PBEsol + Boltzmann transport with a constant mean free path run on intermetallic YAuIn (space group P6̄2m), r²SCAN geometry (remark: the same calculation in r2SCAN missed its lab check; so anisotropic that a polycrystal's value can lie far from the mean) finished: weak-field ordinary Hall coefficient at 295 K with the magnetic field along the a axis = 2.98 ×10⁻¹⁰ m³/C, 295 K low-field ordinary Hall coefficient (B along c, electrons negative, holes positive) = 43.1 ×10⁻¹⁰ m³/C, directional mean of the ordinary Hall coefficient for ωcτ ≪ 1 at 295 K (RH < 0 for electrons) = 16.4 ×10⁻¹⁰ m³/C
PBEsol + Boltzmann transport with electron-phonon scattering run on TiN (titanium nitride) (remark: the same calculation in r2SCAN missed its lab check on Hall coefficients for a constant mean free path) finished: weak-field ordinary Hall coefficient at 295 K = -0.919 ×10⁻¹⁰ m³/C, Hall mobility limited by electron-phonon scattering at T = 295 K = 6.7 cm²/(V s)
r2SCAN + Boltzmann transport with a constant mean free path run on intermetallic LuNiAl₂ (space group Cmcm), after r2SCAN structural relaxation, unit cell with a < c < b (remark: this method missed its lab check; a component's sign depends on the scattering that is assumed; so anisotropic that a polycrystal's value can lie far from the mean) finished: weak-field ordinary Hall coefficient at 295 K with the magnetic field along the a axis = 1.50 ×10⁻¹⁰ m³/C, ordinary RH (B ∥ b, B → 0, 295 K) = 4.33 ×10⁻¹⁰ m³/C, 295 K low-field ordinary Hall coefficient (B along c, electrons negative, holes positive) = 2.51 ×10⁻¹⁰ m³/C, directional mean of the ordinary Hall coefficient for ωcτ ≪ 1 at 295 K (RH < 0 for electrons) = 2.78 ×10⁻¹⁰ m³/C
LAK + Boltzmann transport with a constant mean free path run on intermetallic LaNi (space group Cmcm), after r2SCAN structural relaxation, unit cell with a < c < b (remark: the same calculation in r2SCAN missed its lab check; so anisotropic that a polycrystal's value can lie far from the mean) finished: weak-field ordinary Hall coefficient at 295 K with the magnetic field along the a axis = -2.85 ×10⁻¹⁰ m³/C, ordinary RH (B ∥ b, B → 0, 295 K) = 0.100 ×10⁻¹⁰ m³/C, 295 K low-field ordinary Hall coefficient (B along c, electrons negative, holes positive) = -0.066 ×10⁻¹⁰ m³/C, directional mean of the ordinary Hall coefficient for ωcτ ≪ 1 at 295 K (RH < 0 for electrons) = -0.938 ×10⁻¹⁰ m³/C
r2SCAN + Boltzmann transport with electron-phonon scattering run on Zr2Al (space group I4/mcm) (remark: this method missed its lab check on Hall coefficients for a constant mean free path) finished: weak-field ordinary Hall coefficient at 295 K with the magnetic field along the a axis = 1.12 ×10⁻¹⁰ m³/C, 295 K low-field ordinary Hall coefficient (B along c, electrons negative, holes positive) = 3.15 ×10⁻¹⁰ m³/C, directional mean of the ordinary Hall coefficient for ωcτ ≪ 1 at 295 K (RH < 0 for electrons) = 1.80 ×10⁻¹⁰ m³/C, 295 K Hall mobility calculated from directional means (phonon scattering only) = 4.2 cm²/(V s)
r2SCAN+SOC + Boltzmann transport with a constant relaxation time run on hcp Re (space group P6₃/mmc), r²SCAN geometry (remark: the same calculation in r2SCAN missed its lab check on Hall coefficients for a constant mean free path; the lattice has imaginary phonons at 295 K in one or more functionals) finished: weak-field ordinary Hall coefficient at 295 K with the magnetic field along the a axis = 2.84 ×10⁻¹⁰ m³/C, 295 K low-field ordinary Hall coefficient (B along c, electrons negative, holes positive) = 2.48 ×10⁻¹⁰ m³/C, directional mean of the ordinary Hall coefficient for ωcτ ≪ 1 at 295 K (RH < 0 for electrons) = 2.72 ×10⁻¹⁰ m³/C
r2SCAN+SOC + Boltzmann transport with a constant mean free path run on Cr3Si-type Nb₃Si, r²SCAN geometry (remark: the same calculation in r2SCAN missed its lab check; the lattice has imaginary phonons at 295 K in one or more functionals) finished: weak-field ordinary Hall coefficient at 295 K = 1.77 ×10⁻¹⁰ m³/C
r2SCAN+SOC + Boltzmann transport with a constant relaxation time run on rock salt TaN, r²SCAN geometry (remark: the same calculation in r2SCAN missed its lab check on Hall coefficients for a constant mean free path; the lattice has imaginary phonons at 295 K in one or more functionals) finished: weak-field ordinary Hall coefficient at 295 K = -0.522 ×10⁻¹⁰ m³/C
PBEsol + Boltzmann transport with a constant mean free path run on intermetallic Sr₃Sn₅ (space group Cmcm), crystal structure from r2SCAN, cell edges b, a, c in order of increasing length (remark: the same calculation in r2SCAN missed its lab check) finished: weak-field ordinary Hall coefficient at 295 K with the magnetic field along the a axis = 2.90 ×10⁻¹⁰ m³/C, ordinary RH (B ∥ b, B → 0, 295 K) = 0.213 ×10⁻¹⁰ m³/C, 295 K low-field ordinary Hall coefficient (B along c, electrons negative, holes positive) = -0.919 ×10⁻¹⁰ m³/C, directional mean of the ordinary Hall coefficient for ωcτ ≪ 1 at 295 K (RH < 0 for electrons) = 0.733 ×10⁻¹⁰ m³/C
PBEsol + Boltzmann transport with a constant mean free path run on LiCu₂P₂ (lithium copper phosphide) (space group I4/mmm), r²SCAN geometry (remark: the same calculation in r2SCAN missed its lab check) finished: weak-field ordinary Hall coefficient at 295 K with the magnetic field along the a axis = 2.62 ×10⁻¹⁰ m³/C, 295 K low-field ordinary Hall coefficient (B along c, electrons negative, holes positive) = 1.49 ×10⁻¹⁰ m³/C, directional mean of the ordinary Hall coefficient for ωcτ ≪ 1 at 295 K (RH < 0 for electrons) = 2.25 ×10⁻¹⁰ m³/C
LAK + Boltzmann transport with a constant mean free path run on LuCu2Si2 (space group I4/mmm), r2SCAN structure (remark: the same calculation in r2SCAN missed its lab check) finished: weak-field ordinary Hall coefficient at 295 K with the magnetic field along the a axis = 2.37 ×10⁻¹⁰ m³/C, 295 K low-field ordinary Hall coefficient (B along c, electrons negative, holes positive) = 0.893 ×10⁻¹⁰ m³/C, directional mean of the ordinary Hall coefficient for ωcτ ≪ 1 at 295 K (RH < 0 for electrons) = 1.88 ×10⁻¹⁰ m³/C
HSE06 + Boltzmann transport with a constant mean free path run on intermetallic LaGaBi₂ (space group P6/mmm), r²SCAN geometry (remark: the same calculation in r2SCAN missed its lab check; without dispersion, so weakly bound layers or chains may lie too far apart; a component's sign depends on the scattering that is assumed; so anisotropic that a polycrystal's value can lie far from the mean) finished: weak-field ordinary Hall coefficient at 295 K with the magnetic field along the a axis = 1.55 ×10⁻¹⁰ m³/C, 295 K low-field ordinary Hall coefficient (B along c, electrons negative, holes positive) = 27.9 ×10⁻¹⁰ m³/C, directional mean of the ordinary Hall coefficient for ωcτ ≪ 1 at 295 K (RH < 0 for electrons) = 10.3 ×10⁻¹⁰ m³/C
r2SCAN + Boltzmann transport with a constant relaxation time run on intermetallic Ba₅Al₅Sn (space group P6̄m2), r²SCAN geometry (remark: this method missed its lab check on Hall coefficients for a constant mean free path) finished: weak-field ordinary Hall coefficient at 295 K with the magnetic field along the a axis = 8.78 ×10⁻¹⁰ m³/C, 295 K low-field ordinary Hall coefficient (B along c, electrons negative, holes positive) = -13.9 ×10⁻¹⁰ m³/C, directional mean of the ordinary Hall coefficient for ωcτ ≪ 1 at 295 K (RH < 0 for electrons) = 1.21 ×10⁻¹⁰ m³/C
HSE06 + Boltzmann transport with a constant mean free path run on Zr5AlSb3 (space group P63/mcm), r2SCAN structure (remark: the same calculation in r2SCAN missed its lab check) finished: weak-field ordinary Hall coefficient at 295 K with the magnetic field along the a axis = 6.22 ×10⁻¹⁰ m³/C, 295 K low-field ordinary Hall coefficient (B along c, electrons negative, holes positive) = -10.8 ×10⁻¹⁰ m³/C, directional mean of the ordinary Hall coefficient for ωcτ ≪ 1 at 295 K (RH < 0 for electrons) = 0.549 ×10⁻¹⁰ m³/C
LAK + Boltzmann transport with a constant relaxation time run on intermetallic YRu₄Sn₆ (space group I4̄2m), r²SCAN geometry (remark: the same calculation in r2SCAN missed its lab check on Hall coefficients for a constant mean free path) finished: weak-field ordinary Hall coefficient at 295 K with the magnetic field along the a axis = 2.95 ×10⁻¹⁰ m³/C, 295 K low-field ordinary Hall coefficient (B along c, electrons negative, holes positive) = 14.4 ×10⁻¹⁰ m³/C, directional mean of the ordinary Hall coefficient for ωcτ ≪ 1 at 295 K (RH < 0 for electrons) = 6.76 ×10⁻¹⁰ m³/C
PBEsol + Boltzmann transport with a constant relaxation time run on Hg (space group Im-3m), r2SCAN structure (remark: the same calculation in r2SCAN missed its lab check on Hall coefficients for a constant mean free path; the lattice has imaginary phonons at 295 K in one or more functionals) finished: weak-field ordinary Hall coefficient at 295 K = -5.50 ×10⁻¹⁰ m³/C
PBEsol + Boltzmann transport with electron-phonon scattering run on NiTe (nickel telluride) (space group R3̄m) (remark: the same calculation in r2SCAN missed its lab check on Hall coefficients for a constant mean free path; without dispersion, so weakly bound layers or chains may lie too far apart) finished: weak-field ordinary Hall coefficient at 295 K with the magnetic field along the a axis = 1.57 ×10⁻¹⁰ m³/C, 295 K low-field ordinary Hall coefficient (B along c, electrons negative, holes positive) = 3.22 ×10⁻¹⁰ m³/C, directional mean of the ordinary Hall coefficient for ωcτ ≪ 1 at 295 K (RH < 0 for electrons) = 2.12 ×10⁻¹⁰ m³/C, 295 K Hall mobility calculated from directional means (phonon scattering only) = 12 cm²/(V s)
HSE06 + Boltzmann transport with a constant relaxation time run on intermetallic Li₂PdIn (space group F4̄3m), r²SCAN geometry (remark: the same calculation in r2SCAN missed its lab check on Hall coefficients for a constant mean free path; the mean Hall coefficient's sign depends on the scattering that is assumed) finished: weak-field ordinary Hall coefficient at 295 K = 0.564 ×10⁻¹⁰ m³/C
LAK + Boltzmann transport with a constant mean free path run on Y₄Rh₉Si₅ (yttrium rhodium silicide) (space group R3̄m), r²SCAN geometry (remark: the same calculation in r2SCAN missed its lab check; so anisotropic that a polycrystal's value can lie far from the mean) finished: weak-field ordinary Hall coefficient at 295 K with the magnetic field along the a axis = 3.22 ×10⁻¹⁰ m³/C, 295 K low-field ordinary Hall coefficient (B along c, electrons negative, holes positive) = 6.17 ×10⁻¹⁰ m³/C, directional mean of the ordinary Hall coefficient for ωcτ ≪ 1 at 295 K (RH < 0 for electrons) = 4.20 ×10⁻¹⁰ m³/C
HSE06 + Boltzmann transport with a constant relaxation time run on orthorhombic Y₃Ge₅, after r2SCAN structural relaxation, unit cell with a < c < b (remark: the same calculation in r2SCAN missed its lab check on Hall coefficients for a constant mean free path; a component's sign depends on the scattering that is assumed; so anisotropic that a polycrystal's value can lie far from the mean) finished: weak-field ordinary Hall coefficient at 295 K with the magnetic field along the a axis = 3.46 ×10⁻¹⁰ m³/C, ordinary RH (B ∥ b, B → 0, 295 K) = 2.73 ×10⁻¹⁰ m³/C, 295 K low-field ordinary Hall coefficient (B along c, electrons negative, holes positive) = 8.73 ×10⁻¹⁰ m³/C, directional mean of the ordinary Hall coefficient for ωcτ ≪ 1 at 295 K (RH < 0 for electrons) = 4.97 ×10⁻¹⁰ m³/C
r2SCAN + Boltzmann transport with a constant relaxation time run on Nb3Ru5B2 (space group P4/mbm), r2SCAN structure (remark: this method missed its lab check on Hall coefficients for a constant mean free path; so anisotropic that a polycrystal's value can lie far from the mean) finished: weak-field ordinary Hall coefficient at 295 K with the magnetic field along the a axis = 0.155 ×10⁻¹⁰ m³/C, 295 K low-field ordinary Hall coefficient (B along c, electrons negative, holes positive) = 51.9 ×10⁻¹⁰ m³/C, directional mean of the ordinary Hall coefficient for ωcτ ≪ 1 at 295 K (RH < 0 for electrons) = 17.4 ×10⁻¹⁰ m³/C
r2SCAN + Boltzmann transport with a constant mean free path run on intermetallic NiBi₃ (space group Pnma), crystal structure from r2SCAN, cell edges b, a, c in order of increasing length (remark: this method missed its lab check; without dispersion, so weakly bound layers or chains may lie too far apart; a component's sign depends on the scattering that is assumed; so anisotropic that a polycrystal's value can lie far from the mean) finished: weak-field ordinary Hall coefficient at 295 K with the magnetic field along the a axis = 2.74 ×10⁻¹⁰ m³/C, ordinary RH (B ∥ b, B → 0, 295 K) = 5.36 ×10⁻¹⁰ m³/C, 295 K low-field ordinary Hall coefficient (B along c, electrons negative, holes positive) = 4.31 ×10⁻¹⁰ m³/C, directional mean of the ordinary Hall coefficient for ωcτ ≪ 1 at 295 K (RH < 0 for electrons) = 4.13 ×10⁻¹⁰ m³/C
LAK + Boltzmann transport with a constant relaxation time run on Zr2Zn (space group I4/mmm), r2SCAN structure (remark: the same calculation in r2SCAN missed its lab check on Hall coefficients for a constant mean free path; the lattice has imaginary phonons at 295 K in one or more functionals) finished: weak-field ordinary Hall coefficient at 295 K with the magnetic field along the a axis = -3.67 ×10⁻¹⁰ m³/C, 295 K low-field ordinary Hall coefficient (B along c, electrons negative, holes positive) = -2.97 ×10⁻¹⁰ m³/C, directional mean of the ordinary Hall coefficient for ωcτ ≪ 1 at 295 K (RH < 0 for electrons) = -3.44 ×10⁻¹⁰ m³/C
HSE06 + Boltzmann transport with a constant mean free path run on IrTe₂ (iridium telluride) (space group C2/m), structure optimized with r2SCAN, axes chosen so that a > c > b (remark: the same calculation in r2SCAN missed its lab check; so anisotropic that a polycrystal's value can lie far from the mean) finished: directional mean of the ordinary Hall coefficient for ωcτ ≪ 1 at 295 K (RH < 0 for electrons) = -0.339 ×10⁻¹⁰ m³/C